| Crystal | Symmetry | System | measured | Theory | Remark | Magnetic moment per atom [μB/atom] |
|---|---|---|---|---|---|---|
| Co<sub>2</sub>Pd | Immm | - | - | DFT-PBE | - | 1.26 |
| MnO<sub>4</sub>V | Imma | - | - | DFT-r2SCAN | - | 0.00 |
| CoFe | P2/c | - | CoFe (CuZn type, Pm-3m): saturation moment per atom = 2.35 μB (0 K, ordered state) | DFT-r2SCAN | - | 2.28 |
| CoCu<sub>3</sub> | Pmm2 | - | - | WC | - | 0.36 |
| manganese diboride | P6/mmm | -3% biaxial strain in the (0001) plane | unstrained MnB2 (AlB2 type, P6/mmm): saturation moment per atom = 0.0633 μB | DFT-PBEsol | - | 0.00 |
| L12 Fe<sub>3</sub>Pd | - | at 3 GPa | - | AM05 | - | 2.09 |
| GePdRu | P4/nmm | +3% biaxial strain in the (001) plane | - | DFT-PBE | - | 0.10 |
| γ-nickel | - | - | saturation moment per atom = 0.6 μB (bulk value) | WC | - | 0.58 |
| C14 Laves phase TiFe2 | P63/mmc | - | - | RPBE | doubtful | 0.97 |
| CoFeMnNi | Pmmm | -1% uniaxial strain along [100] | unstrained CoFeMnNi (fcc, Fm-3m): saturation moment per atom = 0.19 μB (as-cast, not at 0 K) | DFT-PBE | - | 1.03 |
| CoCu | P3m1 | +0.75% biaxial strain in the (0001) plane | - | optB88-vdW | - | 0.77 |
| WVS4 | P-6m2 | +4.5% shear strain between [0001] and [11-20] | - | PBE+D3(BJ) | - | 0.13 |